DFT results

Formula  Space group  Functional  Result
Pt1 S1 Te2 Y4  P2/m  r²SCAN+rVV10  mean ε2 over 800–2500 nm (interband only, no Drude term) 18
C14H28CoN2O12  P-1  r²SCAN+U+rVV10  energy above the convex hull 95 meV per atom; mass per unit volume 1.62 g/cc